Calculated properties

Within DFT (r2SCAN), MnAu3 in P6_3/mmc, no. 194 is found to have a total magnetic moment per atom of 0.00 Bohr magnetons per atom.
NaMgAs in P4/nmm, no. 129 was studied in DFT (r2SCAN), where its total magnetic moment per atom equals 0.00 Bohr magnetons per atom.
Within DFT (r2SCAN), Ti3H2 in Immm, no. 71 is found to have a total magnetic moment per atom of 0.00 Bohr magnetons per atom.
TiNb5C6 in C2/m, no. 12 was studied in DFT (r2SCAN), where its total magnetic moment per atom equals 0.00 Bohr magnetons per atom.